First-principles data

formula, space group, case, method, remark, result
MgRh2Al, P4/mmm, "(110) surface, 8.5 Å film", r²SCAN+SOC, -, surface formation energy 2.05 J/m^2
GaGeLaRh₂, I4mm, "In_{Ga}, 1 of 5 replaced", HSE, -, density of states within about 0.4 eV of the Fermi energy 0.384 states/eV per atom
B₂Ni₇Sc₃, C2/m, "Nᵢ×, 36 atoms per supercell, pure elements as reference", LDA, doubtful: it includes the strain energy of another functional's geometry, formation energy -1.26 eV
oP10-chromium tetraboride(0 0 1) surface, -, film 5.7 angstroms in thickness, r²SCAN, -, work function φ 4.67 eV
Na₃FeF₆ (sodium hexafluoroferrate), P2₁/c, "Mn_{Fe}, 1 of 4 replaced", HSE, doubtful, computed widest band gap in the vicinity of the Fermi level 3.714 eV
AgBaCuS₂, Cmme, -, r²SCAN+SOC, doubtful, conduction-band effective mass 0.52 m_e
As₄CaCo₄La(1 0 1) surface, P4/mmm, film 7.4 angstroms in thickness, r²SCAN, "doubtful: the cells may be in different spin or electronic states, so their differences needn't come from the stated change", work function φ 4.54 eV
Mg3CdZn4O8, P3m1, "neutral Zn vacancy (site 1 of 4), 48-atom cell", HSE, doubtful, net spin magnetisation per cell 2 Bohr magnetons
CsMnBr₃ (cesium manganese bromide), P6₃/mmc, "(101̄0) face, film 19.6 angstroms in thickness", GGA-PBEsol, not the ground state, electron affinity χ 3.48 eV
HfLa₂Pt₂Zr, C2/c, "Pt_{Hf}×, 24-site supercell", r²SCAN, -, density of states within about 0.4 eV of the Fermi energy 0.905 states/eV per atom
BGaLaNi₃, P3̄1m, "v_{Ga}×, 36 atoms per supercell, pure elements as reference", GGA-PBEsol, doubtful, formation energy 1.14 eV
Mg₄NiSc₅(1 1 0) surface, P4/mmm, film 9.0 angstroms in thickness, r²SCAN, -, mean nearest-neighbour distance 2.953 Å; vertical distance between the film's topmost and bottommost nuclei 6.785 Å; minimum nearest-neighbour distance 2.486 Å
CdHg₂S₄Sn, I4̄, -, HSE, -, computed Eg 1.58 eV
IrPTe(0 1 0) surface, Pca2₁, film 18.2 angstroms in thickness, HISS, doubtful: it includes the strain energy of another functional's geometry, surface formation energy 0.99 J/m^2
S₃SeSnTi, Imm2, "As_{Se}, 1 of 6 replaced", r²SCAN+SOC, doubtful: it includes the strain energy of another functional's geometry, ΔE_sub 1.36 eV
Ti2Mo2Ru, I4/mmm, -, PET-MAD-S 1.6 (machine-learned potential), -, bulk modulus 164 GPa